Calculated properties

## dissociative electron attachment to gas-phase CHF2CHF2 yielding F⁻ and CHF2CHF, parent molecule: 1,1,2,2-tetrafluoroethane
B2GP-PLYP-D3(BJ)//ωB97X-D3(BJ) results
remark: not checked against measurements
thermochemical threshold energy at 0 K: 1.63 eV